DFT results

Task: estimate the r2SCAN+rVV10 result for Cd5TeSe4 (No. 44).
Answer: net spin moment 0.00 μB/atom

Task: estimate the r2SCAN result for Sc3PN (Cmcm) (remark: the magnetic order is undecided).
Answer: net spin moment 0.08 μB/atom